Simulation summary

compound & symmetry & theory & calculated band-gap energy [eV] \\
\hline
intermetallic V$_{6}$CoRu$_{5}$ & Immm, no. 71 & r2SCAN & 0.00 \\